formula & symmetry & system & theory & remark & average inverse relaxation time for phonon-defect scattering at 2 THz (mass term only) [ns⁻¹] & average inverse relaxation time for phonon-defect scattering at 3 THz (mass term only) [ns⁻¹] & average inverse relaxation time for phonon-defect scattering at 4 THz (mass term only) [ns⁻¹] & average inverse relaxation time for phonon-defect scattering at 6 THz (mass term only) [ns⁻¹] & average inverse relaxation time for phonon-defect scattering at 8 THz (mass term only) [ns⁻¹] & average inverse relaxation time for phonon-defect scattering at 12 THz (mass term only) [ns⁻¹] \\
\hline
4H-SiC & P63mc & H on C's site, 4H polytype, quasi-cubic (k) C site, charge -1, H relaxed off the site, no free-carrier scattering, 1e20 defects/cm³ & PBEsol (partly with r²SCAN force constants) + T-matrix and Boltzmann transport & the same calculation in r2SCAN missed its lab check on dopants that give free carriers; from a small supercell, whose images affect the defect strongly; rough, as a distortion around the defect is nearly unstable & 0.012 & 0.059 & 0.18 & 0.92 & 3.4 & 5.7 \\